compound & symmetry & case & method & remark & ²⁹Si a$_{iso}$ [MHz] & anisotropic part b of the silicon-29 hyperfine interaction (where A∥ = a + 2b) [MHz] \\
\hline
α-quartz SiO$_2$ & No. 154 & O–C complex (O$_\text{i}$–C$_\text{Si}$), charge +1, spin 1/2, about C1 symmetry, nucleus: Si with 4 O at 1.59 to 1.71 Å, 2.44 Å from the atom with the most spin & r²SCAN on HSE06 geometries & the isotropic part lacks core polarization & 10.8 & -0.60 \\